First-principles data

formula; symmetry; case; method; remark; calculated band-gap energy [eV]
tetragonal ScIn4N5; I-4m2, No. 119; -; B3PW91; -; 1.5
trigonal Fr3HCl2; P-3m1, No. 164; -; PBE0+SOC; -; 4.3
trigonal HfMo2O8; P-3m1, No. 164; (0001) in-plane biaxial strain of -1.2%; DD-RSH-CAM; -; 6.6
Pb2IrO3; Immm; -; HSEsol; -; 0.0
monoclinic Ca3Hf2ZrN6; C2/m, No. 12; -; DD-RSH-CAM+SOC; -; 1.6
tetragonal PdAg8; I4/mmm, No. 139; -; r²SCAN+rVV10; -; 0.0
monoclinic MgV2Br6; C2/m, No. 12; -; LDA; not the ground state; 0.9
hexagonal BaNi3Li2; P6/mmm, No. 191; in the BaNi3Zn2 lattice; HSE06; -; 0.0
orthorhombic ZrSi2C3; Pmm2, No. 25; -; TPSSh; -; 0.6
monoclinic TlLiZn3O4; Cm, No. 8; -; r2SCAN; -; 2.2
tetragonal Fr5HCl4; I4/m, No. 87; -; mBEEF; -; 3.2
triclinic Sr2IrBiO6; P-1, No. 2; -; HSE06; "not the ground state; doubtful"; 0.9
monoclinic NbOClBr2; C2, No. 5; uniaxial strain ε = -2.4% along [100]; TASK; -; 2.7
orthorhombic W2Co3Al; Cmmm, No. 65; (001)-plane biaxial strain: -3.6%, cell clamped out of plane; HSE06; -; 0.0
In4AlP4Sb; Imm2; +1.5% uniaxial strain along [010], other dimensions held; HSE06; -; 0.9
rhombohedral Co2PdSn4; R-3m, No. 166; (0001)-plane biaxial strain: +2.25%, cell clamped out of plane; r²SCAN+SOC; -; 0.0